Calculated properties

formula; case; method; remark; peak total electron-impact ionisation cross-section [Å²]; peak position of the electron-impact ionization cross section [eV]
gaseous GeBr3; name: tribromogermyl radical; binary-encounter-Bethe (BEB) theory on Hartree-Fock orbitals with an ωB97M-V threshold; not checked against measurements; 14.6; 62